According to r2SCAN meta-GGA, Ru3Rh intermetallic [#194] has a net moment of 0.0 μB/atom. According to HSE06 hybrid DFT, barium strontium zirconium oxide (BaSr3Zr4O12) [#6] has a net moment of 0.0 μB/atom. At the r2SCAN meta-GGA level, zirconium oxide (Zr4O) [#221] shows a net moment of 0.0 μB/atom. At the r2SCAN+rVV10 level, monoclinic La2Ti2O7 shows a net moment of 0.0 μB/atom. At the r2SCAN meta-GGA level, thulium copper tungsten oxide (TmCuW2O8) [#13] (remark: 4f moments left out) shows a net moment of 0.0 μB/atom. According to r2SCAN meta-GGA, HfCo3B2 [P6/mmm] has a net moment of 0.0 μB/atom. According to HSE06 hybrid DFT, Al2SbP [P-4m2] has a net moment of 0.0 μB/atom. At the r2SCAN meta-GGA level, calcium zinc germanide (Ca2ZnGe) [#11] shows a net moment of 0.0 μB/atom.